Computed values

At the RPBE ΔSCF on r²SCAN+rVV10 geometries level, a C atom (bonded to H, C and 2 Co, and to Ir of the surface) of intact adsorbed dicobalt hexacarbonyl tert-butylacetylene on Ir(111)-(2×2)-O (θ = 1/4, fcc sites) (adsorbed at a surface density of 0.98 × 10¹⁴ per cm²) (remark: not checked against measurements; at best metastable, as a reacted form is lower) shows a core-level C 1s binding-energy shift (relative to C bonded to H, C and 2 Co in gaseous CCTBA, after adding the adsorbate-free surface's work function) of -0.29 eV.
At the PBEsol ΔSCF on r²SCAN+rVV10 geometries level, a C atom (bonded to 2 H, N and C; one of 6 alike) of intact adsorbed Ta(NtBu)(NEt2)3 on clean (100) surface of silicon with p(2×2) ordering of buckled dimers (adsorbed at a surface density of 0.42 × 10¹⁴ per cm²) (remark: not checked against measurements; at best metastable, as a reacted form is lower) shows a core-level C 1s binding-energy shift (relative to C bonded to 2 H, N and C in gaseous Ta(NtBu)(NEt2)3, a mean over 6 such atoms) of -0.34 eV.
At the PBEsol ΔSCF on r²SCAN+rVV10 geometries level, a C atom (in C7H15N2, which has no bond to the surface; bonded to N and 2 C; one of 2 alike) of reacted N,N'-dimethyl-2,4-pentanediimine (enamine) (turned into C7H15N2 (with H from the slab, with no bond to the surface)) on α-cristobalite SiO2(101) with 4.9 single silanols per nm² (coverage 0.61 per nm²) (remark: not checked against measurements; other products may be lower) shows a core-level C 1s binding-energy shift (relative to C bonded to N and 2 C in gaseous Hnacnac, a mean over 2 such atoms) of 1.31 eV.
According to PBEsol ΔSCF on r²SCAN+rVV10 geometries, a C atom (in C8H25HfN4; bonded to 3 H and N; one of 8 alike) of reacted Hf(NMe2)4 (turned into C8H25HfN4 (with H from the slab, on N and O)) on amine-functionalized monoclinic HfO2(001) bearing 3.8 bridging NH2 and 3.8 bridging OH groups per square nanometer (adsorbed at a surface density of 0.95 × 10¹⁴ per cm²) (remark: not checked against measurements; the surface is metastable, as it has a lower form; other products may be lower) has a C 1s core-level shift (CLS) vs. C bonded to 3 H and N in gas-phase TDMAH, averaged over 8 such atoms of -1.35 eV.
According to HSE06 ΔSCF on r²SCAN+rVV10 geometries, a C atom (bonded to 3 H and C; one of 4 alike) of intact adsorbed Hf(NEtMe)4 on amorphous InGaZnO4 surface with OH at an areal density of 6.9 nm⁻² (adsorbed at a surface density of 0.43 × 10¹⁴ per cm²) (remark: not checked against measurements; one small patch, and a learned potential made the glass; the surface is metastable, as it has a lower form; at best metastable, as a reacted form is lower) has a C 1s photoelectron peak shift on the binding-energy scale, taking C bonded to 3 H and one C in vapor-phase TEMAH as zero of -0.27 eV.
At the PBEsol ΔSCF on r²SCAN+rVV10 geometries level, a C atom (in C6H18N3Ti; bonded to 3 H and N; one of 6 alike) of the adsorbed product of the step Ti(NMe2)4 → Ti(NMe2)3* + NMe2* on O-precovered Ru(0001) (0.25 ML, hcp sites, 2×2) (adsorbed at a surface density of 0.99 × 10¹⁴ per cm²) (remark: not checked against measurements; the product may have lower forms; the hole is probably overscreened in this small cell; a charge-transfer final state, so the main line may lie higher) shows a core-level C 1s binding-energy shift (relative to C bonded to 3 H and N in gaseous Ti(NMe2)4, a mean over 8 such atoms, after adding the adsorbate-free surface's work function) of 0.46 eV.
At the PBEsol ΔSCF on r²SCAN+rVV10 geometries level, a C atom (bonded to 3 H and Pt) of intact adsorbed Pt(MeCp)Me3 on uncovered (110) face of molybdenum (adsorbed at a surface density of 0.89 × 10¹⁴ per cm²) (remark: not checked against measurements; partly dissociated, with a bond stretched by over 18%) shows a C 1s BE shift (adsorbate-free surface WF added, ref. C bonded to 3 H and Pt in MeCpPtMe3 gas) of -1.00 eV.
According to PBEsol ΔSCF on r²SCAN+rVV10 geometries, a C atom (in a molecule with no bond to the surface; bonded to H, 2 C and Ru; one of 4 alike) of intact adsorbed tricarbonyl(1,3-cyclohexadiene)ruthenium on hydroxylated α-Al2O3(0001) surface with 15.3 bridging OH groups per nm² (adsorbed at a surface density of 0.73 × 10¹⁴ per cm²) (remark: not checked against measurements) has a core-level C 1s binding-energy shift (relative to C bonded to H, 2 C and Ru in gaseous Ru(chd)(CO)3, a mean over 4 such atoms) of -1.26 eV.